* PrH₂(111) on SnSb₂Te₄(0001): r2SCAN+rVV10 with HSE06 band edges (remark: this method failed a lab check: a barrier's change between two metals on one substrate; 4f levels left out) Schottky barrier height for electrons -0.245 eV, Schottky barrier height for holes 0.463 eV
* a-Ho₀.₇Si₀.₃O₁.₄₁N₀.₁₆/4H-SiC: r2SCAN with hybrid band edges (remark: a learned potential made the glass; this method failed a lab check: barrier for electrons; 4f levels left out) conduction band offset (barrier for electrons) 0.978 eV